Relaxed structures from a DFT study of these cases:
- MoO2Cl2 adsorbed on a full inhibitor layer of (dimethylamino)trimethylsilane (bound by SiMe3(NMe2) + H* → SiC3H9* + C2H7N; 2.8 per nm²) on hydroxylated wurtzite ZnO(0001), with 5.6 bridging OH per nm²
- the reaction MoO2Cl2 → MoO2Cl* + Cl* at a full inhibitor layer of (dimethylamino)trimethylsilane (bound by SiMe3(NMe2) + H* → SiC3H9* + C2H7N; 2.8 per nm²) on hydroxylated wurtzite ZnO(0001), with 5.6 bridging OH per nm²
- the reaction O-[C3H9Si]* + MoO2Cl2 → O-MoOCl2(O[C3H9Si])* at a full inhibitor layer of (dimethylamino)trimethylsilane (bound by SiMe3(NMe2) + H* → SiC3H9* + C2H7N; 2.8 per nm²) on hydroxylated wurtzite ZnO(0001), with 5.6 bridging OH per nm²
- MoO2Cl2 adsorbed on a full inhibitor layer of (dimethylamino)trimethylsilane (bound by SiMe3(NMe2) + H* → SiC3H9* + C2H7N; 2.8 per nm²), less one molecule per cell, on hydroxylated wurtzite ZnO(0001), with 5.6 bridging OH per nm²
- the reaction MoO2Cl2 → MoO2Cl* + Cl* at a full inhibitor layer of (dimethylamino)trimethylsilane (bound by SiMe3(NMe2) + H* → SiC3H9* + C2H7N; 2.8 per nm²), less one molecule per cell, on hydroxylated wurtzite ZnO(0001), with 5.6 bridging OH per nm²
- the reaction O-[C3H9Si]* + MoO2Cl2 → O-MoOCl2(O[C3H9Si])* at a full inhibitor layer of (dimethylamino)trimethylsilane (bound by SiMe3(NMe2) + H* → SiC3H9* + C2H7N; 2.8 per nm²), less one molecule per cell, on hydroxylated wurtzite ZnO(0001), with 5.6 bridging OH per nm²

They can include metastable forms and reference structures, such as a clean host or a free molecule. Learned potentials proposed many of the starting structures, and made any amorphous part.

A slab (C9Cl2H40MoO74Si3Zn64), relaxed in r2SCAN+rVV10 with the first 72 atoms held:
193
Lattice="12.9027 0 0 -6.4513 11.174 0 0 0 30" pbc="T T F"
H -0.041 1.796 6
H 6.411 1.796 6
H -1.653 4.59 6
H 4.798 4.59 6
H -3.266 7.383 6
H 3.185 7.383 6
H -4.879 10.177 6
H 1.572 10.177 6
O -0.044 1.796 6.964
O 3.194 1.811 6.997
O 6.407 1.796 6.964
O 9.645 1.811 6.997
O -1.657 4.589 6.964
O 1.581 4.605 6.997
O 4.794 4.589 6.964
O 8.033 4.605 6.997
O -3.27 7.383 6.964
O -0.032 7.398 6.997
O 3.182 7.383 6.964
O 6.42 7.398 6.997
O -4.883 10.176 6.964
O -1.644 10.192 6.997
O 1.569 10.176 6.964
O 4.807 10.192 6.997
Zn 4.696 0.817 7.592
Zn 11.148 0.817 7.592
Zn 1.662 0.919 7.625
Zn 8.113 0.919 7.625
Zn 3.084 3.61 7.592
Zn 9.535 3.61 7.592
Zn 0.049 3.712 7.625
Zn 6.5 3.712 7.625
Zn 1.471 6.404 7.592
Zn 7.922 6.404 7.592
Zn -1.564 6.506 7.625
Zn 4.887 6.506 7.625
Zn -0.142 9.197 7.592
Zn 6.309 9.197 7.592
Zn -3.177 9.299 7.625
Zn 3.275 9.299 7.625
O 1.54 0.836 9.559
O 7.991 0.836 9.559
O 4.808 0.884 9.586
O 11.26 0.884 9.586
O -0.073 3.629 9.559
O 6.379 3.629 9.559
O 3.196 3.677 9.586
O 9.647 3.677 9.586
O -1.686 6.423 9.559
O 4.766 6.423 9.559
O 1.583 6.471 9.586
O 8.034 6.471 9.586
O -3.298 9.216 9.559
O 3.153 9.216 9.559
O -0.03 9.264 9.586
O 6.421 9.264 9.586
Zn 3.163 1.796 10.166
Zn 9.615 1.796 10.166
Zn 1.551 4.59 10.166
Zn 8.002 4.59 10.166
Zn -0.062 7.383 10.166
Zn 6.389 7.383 10.166
Zn -1.675 10.177 10.166
Zn 4.776 10.177 10.166
Zn -0.034 1.787 10.272
Zn 6.417 1.787 10.272
Zn -1.647 4.58 10.272
Zn 4.804 4.58 10.272
Zn -3.26 7.374 10.272
Zn 3.191 7.374 10.272
Zn -4.873 10.168 10.272
Zn 1.578 10.168 10.272
O 3.13 1.763 12.118
O 9.569 1.8 12.148
O 1.52 4.561 12.117
O 7.96 4.577 12.147
O -0.103 7.345 12.126
O 6.369 7.346 12.128
O -1.722 10.142 12.129
O 4.708 10.145 12.132
O -0.026 1.782 12.222
O 6.434 1.804 12.222
O -1.637 4.567 12.246
O 4.818 4.601 12.209
O 3.199 7.41 12.222
O -4.861 10.186 12.226
O 1.586 10.19 12.236
O -3.228 7.395 12.25
Zn 4.776 0.853 12.683
Zn 11.204 0.852 12.688
Zn 3.168 3.645 12.674
Zn 1.552 6.442 12.683
Zn 8.006 6.451 12.736
Zn -0.072 9.231 12.688
Zn 6.368 9.237 12.659
Zn 9.582 3.667 12.758
Zn 1.576 0.864 12.937
Zn -0.016 3.628 12.909
Zn 6.386 3.648 12.939
Zn -1.641 6.419 12.933
Zn 4.782 6.445 12.917
Zn -3.281 9.254 12.947
Zn 8.013 0.862 12.964
Zn 3.155 9.237 12.984
O 4.752 0.83 14.606
O 11.177 0.842 14.622
O 3.153 3.63 14.588
O 1.522 6.418 14.602
O -0.131 9.188 14.61
O 6.349 9.23 14.578
O 9.545 3.745 14.729
O 8.055 6.495 14.686
O 1.602 0.892 14.923
O 0.051 3.598 14.911
O 6.357 3.647 14.921
O 4.784 6.445 14.883
O 8.038 0.895 14.953
O -1.612 6.342 14.966
O 3.149 9.234 15.01
O -3.308 9.286 14.994
Zn 3.261 1.845 15.319
Zn 9.677 1.869 15.328
Zn 1.664 4.622 15.313
Zn 0.02 7.393 15.338
Zn 6.401 7.392 15.289
Zn -1.604 10.22 15.341
Zn 4.825 10.195 15.303
Zn -1.656 4.392 15.449
Zn 7.954 4.665 15.365
Zn -3.262 7.36 15.43
Zn -0.174 1.667 15.536
Zn -5.068 10.136 15.505
Zn 6.249 1.717 15.558
Zn 4.631 4.511 15.579
Zn 3.024 7.276 15.585
Zn 1.377 10.07 15.609
O 3.03 5.44 16.646
O 11.075 2.652 16.712
O -0.197 10.998 16.658
O 6.268 10.958 16.659
O 4.566 2.619 16.755
O 1.237 8.149 16.79
O 7.195 8.112 16.947
O 7.778 5.179 17.304
O -3.301 7.03 17.398
H 6.559 8.66 17.42
H 3.018 5.362 17.605
H -0.284 10.851 17.604
H 6.291 10.949 17.622
H 6.955 4.823 17.667
H 0.615 5.273 17.719
H 3.892 10.913 17.746
H 8.883 0.744 17.786
H -0.967 6.09 17.828
H 2.42 0.68 17.871
H -2.516 10.953 17.868
C 9.857 0.572 18.264
Si 4.306 2.225 18.335
Si 10.873 2.161 18.28
C 0.03 6.01 18.28
Si 0.851 7.706 18.331
C 3.394 0.586 18.369
H 0.459 1.842 18.354
Mo 8.198 6.857 18.442
H -1.313 8.95 18.472
H 6.704 1.589 18.707
H 2.266 3.623 18.697
H 8.93 3.58 18.859
Cl 5.827 6.347 18.991
H 3.179 7.079 19.023
C -0.35 1.902 19.087
C -0.419 8.851 19.097
C 5.938 2.152 19.248
C 3.219 3.471 19.212
H 9.647 0.241 19.286
C 9.927 3.407 19.267
H -2.463 4.371 19.286
H 3.726 4.433 19.33
H -0.115 5.611 19.288
H -0.016 9.847 19.312
H 3.185 0.242 19.385
H 6.324 3.163 19.411
C 2.376 7.714 19.401
H 2.783 8.728 19.46
Cl -4.879 8.937 19.553
H -0.303 0.996 19.698
H -0.117 2.743 19.745
O 8.801 6.139 19.835
H -0.758 8.441 20.054
H 5.825 1.695 20.235
H 2.981 3.112 20.218
H 9.811 3.084 20.305
H 2.154 7.393 20.421

A slab (C9Cl2H40MoO74Si3Zn64), relaxed in r2SCAN+rVV10 with the first 72 atoms held:
193
Lattice="12.9027 0 0 -6.4513 11.174 0 0 0 30" pbc="T T F"
H -0.041 1.796 6
H 6.411 1.796 6
H -1.653 4.59 6
H 4.798 4.59 6
H -3.266 7.383 6
H 3.185 7.383 6
H -4.879 10.177 6
H 1.572 10.177 6
O -0.044 1.796 6.964
O 3.194 1.811 6.997
O 6.407 1.796 6.964
O 9.645 1.811 6.997
O -1.657 4.589 6.964
O 1.581 4.605 6.997
O 4.794 4.589 6.964
O 8.033 4.605 6.997
O -3.27 7.383 6.964
O -0.032 7.398 6.997
O 3.182 7.383 6.964
O 6.42 7.398 6.997
O -4.883 10.176 6.964
O -1.644 10.192 6.997
O 1.569 10.176 6.964
O 4.807 10.192 6.997
Zn 4.696 0.817 7.592
Zn 11.148 0.817 7.592
Zn 1.662 0.919 7.625
Zn 8.113 0.919 7.625
Zn 3.084 3.61 7.592
Zn 9.535 3.61 7.592
Zn 0.049 3.712 7.625
Zn 6.5 3.712 7.625
Zn 1.471 6.404 7.592
Zn 7.922 6.404 7.592
Zn -1.564 6.506 7.625
Zn 4.887 6.506 7.625
Zn -0.142 9.197 7.592
Zn 6.309 9.197 7.592
Zn -3.177 9.299 7.625
Zn 3.275 9.299 7.625
O 1.54 0.836 9.559
O 7.991 0.836 9.559
O 4.808 0.884 9.586
O 11.26 0.884 9.586
O -0.073 3.629 9.559
O 6.379 3.629 9.559
O 3.196 3.677 9.586
O 9.647 3.677 9.586
O -1.686 6.423 9.559
O 4.766 6.423 9.559
O 1.583 6.471 9.586
O 8.034 6.471 9.586
O -3.298 9.216 9.559
O 3.153 9.216 9.559
O -0.03 9.264 9.586
O 6.421 9.264 9.586
Zn 3.163 1.796 10.166
Zn 9.615 1.796 10.166
Zn 1.551 4.59 10.166
Zn 8.002 4.59 10.166
Zn -0.062 7.383 10.166
Zn 6.389 7.383 10.166
Zn -1.675 10.177 10.166
Zn 4.776 10.177 10.166
Zn -0.034 1.787 10.272
Zn 6.417 1.787 10.272
Zn -1.647 4.58 10.272
Zn 4.804 4.58 10.272
Zn -3.26 7.374 10.272
Zn 3.191 7.374 10.272
Zn -4.873 10.168 10.272
Zn 1.578 10.168 10.272
O 3.15 1.765 12.114
O 9.568 1.792 12.137
O 1.512 4.543 12.127
O 7.938 4.597 12.137
O -0.1 7.337 12.125
O 6.36 7.351 12.133
O -1.706 10.138 12.121
O 4.707 10.174 12.143
O -0.02 1.767 12.243
O 6.44 1.821 12.218
O -1.617 4.561 12.238
O 4.802 4.616 12.21
O 3.186 7.419 12.223
O -4.858 10.158 12.216
O 1.584 10.206 12.236
O -3.231 7.373 12.253
Zn 4.795 0.85 12.675
Zn 11.189 0.873 12.734
Zn 3.169 3.644 12.695
Zn 9.575 3.673 12.688
Zn 1.552 6.429 12.686
Zn -0.06 9.223 12.686
Zn 6.357 9.239 12.665
Zn 7.992 6.459 12.764
Zn 1.609 0.833 12.895
Zn -0.021 3.616 12.934
Zn 6.371 3.662 12.938
Zn -1.636 6.408 12.931
Zn 4.77 6.457 12.93
Zn -3.264 9.243 12.924
Zn 8.01 0.877 12.974
Zn 3.153 9.248 12.978
O 4.796 0.812 14.592
O 3.156 3.611 14.61
O 9.528 3.779 14.616
O 1.513 6.374 14.605
O -0.096 9.164 14.607
O 6.311 9.262 14.582
O 11.145 0.946 14.695
O 8.027 6.516 14.727
O 1.686 0.807 14.879
O 6.328 3.669 14.921
O 4.752 6.486 14.892
O -3.259 9.272 14.942
O 8.025 0.928 14.963
O 0.011 3.538 14.984
O -1.603 6.332 14.97
O 3.146 9.273 14.999
Zn 3.302 1.818 15.313
Zn 1.651 4.583 15.335
Zn 7.93 4.654 15.336
Zn 0.033 7.379 15.348
Zn 6.371 7.431 15.332
Zn -1.575 10.203 15.328
Zn 4.806 10.252 15.306
Zn -0.043 1.582 15.401
Zn 9.613 1.968 15.382
Zn -3.24 7.365 15.404
Zn -1.711 4.393 15.456
Zn -5.033 10.053 15.524
Zn 6.245 1.733 15.576
Zn 4.632 4.537 15.63
Zn 2.999 7.283 15.586
Zn 1.39 10.096 15.59
O 6.276 11.027 16.628
O 2.999 5.39 16.659
O -0.184 10.949 16.661
O 4.575 2.536 16.76
O 1.308 8.107 16.78
O 7.437 8.288 16.835
O 10.539 3.047 16.914
O 8.427 4.974 17.251
H 9.251 4.469 17.404
O -3.134 7.273 17.433
H 6.838 8.755 17.434
H 10.325 0.002 17.482
H 2.986 5.288 17.615
H -0.266 10.762 17.601
H 6.237 11.081 17.589
H 0.628 5.268 17.823
H 0.369 2.165 17.867
H -2.539 10.902 17.893
H 2.42 0.662 18.01
Cl 5.966 6.013 18.005
H -0.897 6.175 17.964
H 8.898 0.75 18.211
C 9.982 0.627 18.312
Mo 8.316 6.754 18.266
C 3.42 0.537 18.443
Si 4.364 2.161 18.352
Si 10.797 2.322 18.372
C 0.109 6.051 18.385
Si 1.018 7.699 18.35
H 6.716 1.389 18.733
H -1.077 9.018 18.666
C -0.266 2.24 18.756
H 2.367 3.603 18.761
H 3.399 7.044 18.844
H 6.488 3.097 19.112
H 10.158 0.065 19.235
C 6.031 2.105 19.193
C 3.335 3.447 19.244
C -0.124 8.919 19.196
H 0.026 3.158 19.273
H 3.866 4.401 19.311
C 2.622 7.659 19.304
H 0.332 9.907 19.318
H -0.005 1.407 19.416
H -0.02 5.69 19.41
H 3.029 8.673 19.375
H 3.273 0.185 19.467
H 8.918 3.351 19.641
Cl 7.51 8.59 19.627
O 8.897 6.122 19.705
C 9.997 3.247 19.772
H 10.412 4.249 19.897
H -0.365 8.563 20.202
H 5.952 1.861 20.255
H 3.13 3.12 20.267
H 2.476 7.298 20.325
H 10.162 2.707 20.71

A slab (C9Cl2H40MoO74Si3Zn64), relaxed in r2SCAN+rVV10 with the first 72 atoms held:
193
Lattice="12.9027 0 0 -6.4513 11.174 0 0 0 30" pbc="T T F"
H -0.041 1.796 6
H 6.411 1.796 6
H -1.653 4.59 6
H 4.798 4.59 6
H -3.266 7.383 6
H 3.185 7.383 6
H -4.879 10.177 6
H 1.572 10.177 6
O -0.044 1.796 6.964
O 3.194 1.811 6.997
O 6.407 1.796 6.964
O 9.645 1.811 6.997
O -1.657 4.589 6.964
O 1.581 4.605 6.997
O 4.794 4.589 6.964
O 8.033 4.605 6.997
O -3.27 7.383 6.964
O -0.032 7.398 6.997
O 3.182 7.383 6.964
O 6.42 7.398 6.997
O -4.883 10.176 6.964
O -1.644 10.192 6.997
O 1.569 10.176 6.964
O 4.807 10.192 6.997
Zn 4.696 0.817 7.592
Zn 11.148 0.817 7.592
Zn 1.662 0.919 7.625
Zn 8.113 0.919 7.625
Zn 3.084 3.61 7.592
Zn 9.535 3.61 7.592
Zn 0.049 3.712 7.625
Zn 6.5 3.712 7.625
Zn 1.471 6.404 7.592
Zn 7.922 6.404 7.592
Zn -1.564 6.506 7.625
Zn 4.887 6.506 7.625
Zn -0.142 9.197 7.592
Zn 6.309 9.197 7.592
Zn -3.177 9.299 7.625
Zn 3.275 9.299 7.625
O 1.54 0.836 9.559
O 7.991 0.836 9.559
O 4.808 0.884 9.586
O 11.26 0.884 9.586
O -0.073 3.629 9.559
O 6.379 3.629 9.559
O 3.196 3.677 9.586
O 9.647 3.677 9.586
O -1.686 6.423 9.559
O 4.766 6.423 9.559
O 1.583 6.471 9.586
O 8.034 6.471 9.586
O -3.298 9.216 9.559
O 3.153 9.216 9.559
O -0.03 9.264 9.586
O 6.421 9.264 9.586
Zn 3.163 1.796 10.166
Zn 9.615 1.796 10.166
Zn 1.551 4.59 10.166
Zn 8.002 4.59 10.166
Zn -0.062 7.383 10.166
Zn 6.389 7.383 10.166
Zn -1.675 10.177 10.166
Zn 4.776 10.177 10.166
Zn -0.034 1.787 10.272
Zn 6.417 1.787 10.272
Zn -1.647 4.58 10.272
Zn 4.804 4.58 10.272
Zn -3.26 7.374 10.272
Zn 3.191 7.374 10.272
Zn -4.873 10.168 10.272
Zn 1.578 10.168 10.272
O 3.138 1.768 12.114
O 1.52 4.566 12.117
O 7.965 4.569 12.149
O -0.113 7.344 12.128
O 6.365 7.337 12.123
O -1.71 10.143 12.124
O 4.732 10.14 12.137
O -0.04 1.799 12.219
O 6.446 1.801 12.221
O 9.585 1.795 12.156
O 4.825 4.584 12.202
O 3.186 7.416 12.217
O -4.867 10.203 12.227
O 1.599 10.187 12.235
O -1.648 4.578 12.253
O -3.242 7.396 12.257
Zn 11.213 0.841 12.717
Zn 4.784 0.858 12.675
Zn 3.169 3.65 12.674
Zn 1.545 6.446 12.687
Zn 7.993 6.439 12.743
Zn -0.06 9.232 12.686
Zn 6.379 9.22 12.673
Zn 9.581 3.661 12.774
Zn 1.568 0.894 12.911
Zn -0.021 3.643 12.911
Zn -1.65 6.427 12.942
Zn 4.767 6.433 12.887
Zn -3.28 9.267 12.92
Zn 8.022 0.859 12.966
Zn 6.393 3.643 12.951
Zn 3.175 9.242 12.991
O 4.756 0.829 14.595
O 3.15 3.63 14.585
O 1.5 6.419 14.608
O -0.116 9.189 14.607
O 6.429 9.159 14.597
O 11.213 0.799 14.654
O 8.024 6.47 14.697
O 9.541 3.726 14.753
O 4.727 6.406 14.833
O 1.581 0.961 14.897
O 0.041 3.63 14.909
O 6.36 3.633 14.931
O 8.055 0.883 14.953
O -1.644 6.368 15
O 3.198 9.235 15.007
O -3.311 9.322 14.961
Zn 3.273 1.849 15.311
Zn 9.706 1.839 15.331
Zn 1.67 4.624 15.319
Zn 6.363 7.336 15.291
Zn -1.59 10.222 15.33
Zn -1.667 4.4 15.447
Zn 7.95 4.65 15.424
Zn -3.299 7.387 15.383
Zn 0.013 7.403 15.353
Zn 4.904 10.141 15.361
Zn -5.038 10.225 15.412
Zn -0.181 1.7 15.569
Zn 6.255 1.703 15.566
Zn 4.632 4.498 15.576
Zn 3.024 7.275 15.552
Zn 1.407 10.066 15.606
O -0.19 10.994 16.648
O 11.124 2.628 16.724
O 3.036 5.424 16.656
O 6.354 10.875 16.657
O 4.57 2.576 16.761
O 1.275 8.178 16.772
O 6.37 7.601 17.216
O -3.724 7.352 17.308
O 7.792 5.132 17.357
H 2.991 5.305 17.61
H 5.543 7.358 17.649
H 6.407 10.536 17.561
H -0.279 10.867 17.597
H 2.366 0.602 17.686
H 8.928 0.695 17.739
H -2.582 10.848 17.748
H 7.087 4.633 17.792
H 0.56 5.364 17.792
H 3.969 10.905 17.767
H -0.952 6.287 17.957
C 3.309 0.478 18.236
C 9.885 0.551 18.258
Si 4.243 2.109 18.311
Si 10.877 2.154 18.299
Si 0.995 7.778 18.348
C 0.056 6.146 18.37
Mo 7.958 6.89 18.48
H 0.333 1.345 18.609
H 2.199 3.494 18.581
H 6.626 1.462 18.747
H -1.069 9.146 18.711
H 8.879 3.528 18.855
H 3.314 6.959 18.901
H 3.033 0.112 19.229
C -0.391 1.936 19.173
C 3.109 3.327 19.164
C 9.891 3.406 19.244
H 10.362 4.391 19.223
H 3.112 8.674 19.22
C -0.104 9.025 19.211
H 9.643 0.22 19.273
C 5.826 1.964 19.297
H 3.612 4.283 19.339
C 2.609 7.703 19.279
H 0.38 10.003 19.308
H 0.051 2.917 19.367
H -0.076 5.766 19.388
Cl 5.916 5.793 19.458
Cl 7.535 8.964 19.515
H 6.186 2.96 19.572
O 8.841 6.303 19.784
H -0.529 1.448 20.142
H 2.796 2.943 20.139
H 5.667 1.413 20.228
H -0.321 8.684 20.228
H 9.808 3.113 20.294
H 2.458 7.486 20.339

A slab (C9H40O72Si3Zn64), relaxed in r2SCAN+rVV10 with the first 72 atoms held:
188
Lattice="12.9027 0 0 -6.4513 11.174 0 0 0 27.5" pbc="T T F"
H -0.041 1.796 6
H 6.411 1.796 6
H -1.653 4.59 6
H 4.798 4.59 6
H -3.266 7.383 6
H 3.185 7.383 6
H -4.879 10.177 6
H 1.572 10.177 6
O -0.044 1.796 6.964
O 3.194 1.811 6.997
O 6.407 1.796 6.964
O 9.645 1.811 6.997
O -1.657 4.589 6.964
O 1.581 4.605 6.997
O 4.794 4.589 6.964
O 8.033 4.605 6.997
O -3.27 7.383 6.964
O -0.032 7.398 6.997
O 3.182 7.383 6.964
O 6.42 7.398 6.997
O -4.883 10.176 6.964
O -1.644 10.192 6.997
O 1.569 10.176 6.964
O 4.807 10.192 6.997
Zn 4.696 0.817 7.592
Zn 11.148 0.817 7.592
Zn 1.662 0.919 7.625
Zn 8.113 0.919 7.625
Zn 3.084 3.61 7.592
Zn 9.535 3.61 7.592
Zn 0.049 3.712 7.625
Zn 6.5 3.712 7.625
Zn 1.471 6.404 7.592
Zn 7.922 6.404 7.592
Zn -1.564 6.506 7.625
Zn 4.887 6.506 7.625
Zn -0.142 9.197 7.592
Zn 6.309 9.197 7.592
Zn -3.177 9.299 7.625
Zn 3.275 9.299 7.625
O 1.54 0.836 9.559
O 7.991 0.836 9.559
O 4.808 0.884 9.586
O 11.26 0.884 9.586
O -0.073 3.629 9.559
O 6.379 3.629 9.559
O 3.196 3.677 9.586
O 9.647 3.677 9.586
O -1.686 6.423 9.559
O 4.766 6.423 9.559
O 1.583 6.471 9.586
O 8.034 6.471 9.586
O -3.298 9.216 9.559
O 3.153 9.216 9.559
O -0.03 9.264 9.586
O 6.421 9.264 9.586
Zn 3.163 1.796 10.166
Zn 9.615 1.796 10.166
Zn 1.551 4.59 10.166
Zn 8.002 4.59 10.166
Zn -0.062 7.383 10.166
Zn 6.389 7.383 10.166
Zn -1.675 10.177 10.166
Zn 4.776 10.177 10.166
Zn -0.034 1.787 10.272
Zn 6.417 1.787 10.272
Zn -1.647 4.58 10.272
Zn 4.804 4.58 10.272
Zn -3.26 7.374 10.272
Zn 3.191 7.374 10.272
Zn -4.873 10.168 10.272
Zn 1.578 10.168 10.272
O 3.114 1.779 12.127
O 1.529 4.567 12.125
O 7.954 4.561 12.131
O -0.125 7.335 12.135
O 6.366 7.355 12.119
O -1.697 10.153 12.109
O -0.017 1.793 12.226
O 6.442 1.767 12.201
O 9.589 1.805 12.158
O 4.812 4.613 12.196
O -3.237 7.395 12.238
O 3.19 7.406 12.222
O 4.751 10.132 12.151
O -4.895 10.191 12.23
O 1.608 10.179 12.226
O -1.65 4.588 12.274
Zn 11.226 0.843 12.688
Zn 4.763 0.864 12.666
Zn 3.181 3.66 12.721
Zn 1.543 6.448 12.69
Zn 7.989 6.443 12.704
Zn -0.058 9.229 12.668
Zn 9.567 3.676 12.773
Zn 6.382 9.2 12.779
Zn 8.023 0.849 12.943
Zn -0.012 3.639 12.906
Zn 6.364 3.62 12.881
Zn 4.796 6.453 12.932
Zn -3.279 9.277 12.877
Zn 1.574 0.858 12.968
Zn -1.672 6.444 12.972
Zn 3.181 9.235 12.978
O 4.735 0.847 14.582
O 11.209 0.836 14.629
O 3.218 3.683 14.638
O 1.48 6.442 14.619
O 8.067 6.426 14.631
O -0.091 9.203 14.588
O 6.38 9.116 14.716
O 6.326 3.513 14.819
O 9.488 3.758 14.765
O 8.069 0.859 14.93
O 0.048 3.635 14.913
O 4.777 6.494 14.865
O -3.244 9.349 14.857
O 1.6 0.876 14.965
O 3.176 9.247 15.001
O -1.704 6.42 15.083
Zn 3.26 1.875 15.316
Zn 9.692 1.866 15.256
Zn 1.696 4.638 15.313
Zn 7.814 4.632 15.33
Zn -1.578 10.236 15.277
Zn 4.868 10.178 15.33
Zn -1.681 4.429 15.402
Zn -0.006 7.428 15.358
Zn -3.399 7.471 15.394
Zn 6.261 1.675 15.51
Zn 3.058 7.278 15.494
Zn 6.488 7.267 15.519
Zn -0.16 1.685 15.558
Zn -5.029 10.092 15.592
Zn 1.409 10.077 15.578
Zn 4.752 4.567 15.707
O -0.206 11.021 16.636
O 11.089 2.714 16.693
O 6.51 5.443 16.727
O 3.003 5.481 16.679
O 8.073 8.245 16.719
O 6.223 11.013 16.709
O 4.501 2.559 16.81
O 1.218 8.237 16.801
H 2.879 5.41 17.629
H -0.303 10.917 17.586
H 8.708 0.921 17.71
H 6.678 5.454 17.673
H 8.11 8.192 17.678
H 6.15 10.928 17.664
H 0.621 5.433 17.95
H -2.63 10.905 17.865
H 10.213 0.036 17.984
H 2.307 0.63 17.974
H 8.571 3.923 18.021
H -0.874 6.357 18.116
Si 10.581 2.492 18.235
C 9.611 0.883 18.332
C 3.301 0.516 18.425
Si 4.219 2.16 18.363
Si 1.066 7.865 18.381
C 0.139 6.233 18.52
H 9.939 4.862 18.637
H 2.177 3.551 18.686
C 9.43 3.896 18.702
H 3.469 7.195 18.659
H 6.562 1.42 18.88
H -0.944 9.261 18.891
H -0.157 1.65 19.123
C 3.115 3.408 19.23
C 2.746 7.799 19.213
C 5.826 2.092 19.327
H 6.277 3.089 19.346
H 3.611 4.379 19.329
H 3.154 8.812 19.28
C 0.051 9.131 19.327
H 3.157 0.154 19.448
H 9.286 0.665 19.354
C -0.867 2.433 19.406
H -0.325 3.382 19.391
H 0.549 10.105 19.357
H 0.037 5.893 19.554
H 9.035 3.792 19.717
H 2.856 3.072 20.238
H 2.684 7.404 20.231
H 5.673 1.78 20.364
H -1.178 2.245 20.438
H -0.091 8.814 20.365
